{"formula": "Al₄Ir₃Mo", "sg": "Im3̄m", "xc": "GGA-PBE", "ΔE_f [eV/atom]": -0.7}
{"formula": "Sn₄ZrSc", "sg": "I4₁md", "xc": "r²SCAN", "ΔE_f [eV/atom]": -0.5}
{"formula": "MnF₂·H₂O", "sg": "Amm2", "xc": "r²SCAN+U+rVV10", "ΔE_f [eV/atom]": -2.0}
{"formula": "Pt₂CeSi", "sg": "Cmcm", "xc": "r²SCAN", "ΔE_f [eV/atom]": -1.2}
{"formula": "GaV₆P", "sg": "Pm3̄", "xc": "GGA-PBE", "ΔE_f [eV/atom]": -0.4}
{"formula": "Pd₂MgLa₂", "sg": "P4/mbm", "xc": "r²SCAN", "ΔE_f [eV/atom]": -0.7}
{"formula": "Cu₂CsF₇", "sg": "P2/c", "xc": "r²SCAN", "ΔE_f [eV/atom]": -2.0}
{"formula": "Mg5Fe2H12", "sg": "Cm", "xc": "r²SCAN", "ΔE_f [eV/atom]": -0.2}
{"formula": "MnMg₂LiO₄", "sg": "C2/m", "xc": "GGA-PBE", "ΔE_f [eV/atom]": -2.2}
{"formula": "UCaF₅", "sg": "P4/mmm", "xc": "r²SCAN", "ΔE_f [eV/atom]": -4.1}
{"formula": "HfCs₂O₃", "sg": "Cmcm", "xc": "r²SCAN", "ΔE_f [eV/atom]": -2.7}
{"formula": "HfHg₂I₆", "sg": "R3̄", "xc": "vdW-DF3-opt2", "ΔE_f [eV/atom]": -0.6}
{"formula": "TcRb₂OBr₄", "sg": "P4/mmm", "xc": "r²SCAN+rVV10", "ΔE_f [eV/atom]": -1.5}
{"formula": "Mg₃Lu", "sg": "Pm3̄m", "xc": "r²SCAN", "ΔE_f [eV/atom]": 0.0}
{"formula": "VBeFr₂F₆", "sg": "Pmc2₁", "xc": "r²SCAN+U", "ΔE_f [eV/atom]": -3.1}
{"formula": "VCa₄O₅", "sg": "C2/m", "xc": "r²SCAN+U", "ΔE_f [eV/atom]": -3.0}
{"formula": "Mg₃Dy", "sg": "Pm3̄m", "xc": "GGA-PBE", "ΔE_f [eV/atom]": -0.1}
{"formula": "N₂S₅O₇", "sg": "P1", "xc": "r²SCAN+D4", "ΔE_f [eV/atom]": -0.6}
{"formula": "Sc2Hf2CuP4", "sg": "P-6m2", "xc": "r²SCAN", "ΔE_f [eV/atom]": -1.4}
{"formula": "NiAgF₃", "sg": "C2/m", "xc": "r²SCAN+U", "ΔE_f [eV/atom]": -1.8}
{"formula": "Al₂AgLiSe₄", "sg": "I4̄", "xc": "r²SCAN", "ΔE_f [eV/atom]": -1.0}
{"formula": "CsBS₂", "sg": "Immm", "xc": "r²SCAN+rVV10", "ΔE_f [eV/atom]": -1.0}
{"formula": "SnNiLa₂O₆", "sg": "P2₁/c", "xc": "r²SCAN", "ΔE_f [eV/atom]": -2.7}
{"formula": "Ag₂LaLiSb₂", "sg": "P3̄m1", "xc": "GGA-PBE", "ΔE_f [eV/atom]": -0.6}